Calculated properties

At the r²SCAN+rVV10 level, SSn (P63mc, no. 186) shows a states at the Fermi level per eV per atom of its element (Sn 5s) of 0.009, a states at the Fermi level per eV per atom of its element (Sn 5p) of 0.015 and a states at the Fermi level per eV per atom of its element (S 3p) of 0.020. At the r²SCAN+rVV10 level, CaSn3Se4 (Cmmm) shows a states at the Fermi level per eV per atom of its element (Ca 3d) of 0.001, a states at the Fermi level per eV per atom of its element (Sn 5s) of 0.001, a states at the Fermi level per eV per atom of its element (Sn 5p) of 0.006 and a states at the Fermi level per eV per atom of its element (Se 4p) of 0.001.